Within M08-HX, In4Al2Sb3As3 (P-4m2) (-1.2% biaxial strain in the (001) plane) is found to have a computed bandgap of 2.79 eV.